DFT results

Q: What does r2SCAN+SOC give for AuIn2SnBi in P3m1?
A: The density of states within about 0.2 eV of the Fermi level is 0.421 states/eV per atom.